PET-OMAD-S (machine-learned potential) predicts that AsBaHgNa (F-43m, No. 216) has a longitudinal speed of sound in a polycrystal of 2.624 km/s, a transverse speed of sound in a polycrystal of 1.202 km/s and an elastic Debye temperature of 132.7 K. SevenNet-l3i5 (machine-learned potential) predicts that AlHfNiZn (F-43m, No. 216) has a longitudinal speed of sound in a polycrystal of 3.957 km/s, a transverse speed of sound in a polycrystal of 1.282 km/s and an elastic Debye temperature of 176.0 K. HSE06 hybrid DFT gives BiLa4O4Sb (Cmmm, No. 65) a longitudinal speed of sound in a polycrystal of 4.020 km/s, a transverse speed of sound in a polycrystal of 2.201 km/s and an elastic Debye temperature of 256.1 K. DFT (PBEsol) predicts that Ge4MnNi3Y2 (C222, No. 21) has a longitudinal speed of sound in a polycrystal of 5.496 km/s, a transverse speed of sound in a polycrystal of 3.004 km/s and an elastic Debye temperature of 398.9 K. PET-OMAD-S (machine-learned potential) gives GeHf3O8 (P-43m, No. 215) a longitudinal speed of sound in a polycrystal of 6.142 km/s, a transverse speed of sound in a polycrystal of 3.122 km/s and an elastic Debye temperature of 475.8 K. DFT (PBEsol) predicts that AlAsGa4In2Sb6 (Cm, No. 8) has a longitudinal speed of sound in a polycrystal of 4.024 km/s, a transverse speed of sound in a polycrystal of 2.271 km/s and an elastic Debye temperature of 244.0 K. DFT (PBEsol) predicts that AlAs2B2P (Imm2, No. 44) has a longitudinal speed of sound in a polycrystal of 7.478 km/s, a transverse speed of sound in a polycrystal of 4.515 km/s and an elastic Debye temperature of 593.9 K. PET-MAD-S 1.6+D3(BJ) (machine-learned potential) predicts that AsRuTa (F-43m, No. 216) has a longitudinal speed of sound in a polycrystal of 5.063 km/s, a transverse speed of sound in a polycrystal of 2.488 km/s and an elastic Debye temperature of 322.3 K. rev-vdW-DF2 gives AlIrRuZr (F-43m, No. 216) a longitudinal speed of sound in a polycrystal of 5.690 km/s, a transverse speed of sound in a polycrystal of 3.124 km/s and an elastic Debye temperature of 415.2 K. DFT (PBEsol) predicts that AlNaSe3SnTe (P1, No. 1) has a longitudinal speed of sound in a polycrystal of 2.607 km/s, a transverse speed of sound in a polycrystal of 1.388 km/s and an elastic Debye temperature of 147.7 K. DFT (PBEsol) predicts that AlInTi3Zn (I4/mmm, No. 139) has a longitudinal speed of sound in a polycrystal of 5.749 km/s, a transverse speed of sound in a polycrystal of 3.161 km/s and an elastic Debye temperature of 413.5 K. DFT (PBEsol) predicts that Mo2Nb3Ni3Ru3W (P-1, No. 2) has a longitudinal speed of sound in a polycrystal of 5.946 km/s, a transverse speed of sound in a polycrystal of 3.000 km/s and an elastic Debye temperature of 415.0 K. rev-vdW-DF2 predicts that ordered K2Si0.5Ge0.5As2 (I222, No. 23) has a longitudinal speed of sound in a polycrystal of 3.451 km/s, a transverse speed of sound in a polycrystal of 1.825 km/s and an elastic Debye temperature of 194.3 K. DFT (PBEsol) predicts that Mn2InGa (P4/mmm) has a longitudinal speed of sound in a polycrystal of 5.010 km/s, a transverse speed of sound in a polycrystal of 2.747 km/s and an elastic Debye temperature of 374.5 K. DFT (PBEsol) predicts that BeSTe3Zn3 (Cm, No. 8) has a longitudinal speed of sound in a polycrystal of 4.277 km/s, a transverse speed of sound in a polycrystal of 2.361 km/s and an elastic Debye temperature of 271.8 K. DFT (PBEsol) predicts that AuAg3In2 (Amm2) has a longitudinal speed of sound in a polycrystal of 3.334 km/s, a transverse speed of sound in a polycrystal of 1.318 km/s and an elastic Debye temperature of 168.7 K.